DFT results

Within HSEsol, RbPSe3 in Immm is found to have a calculated band gap of 1.48 eV.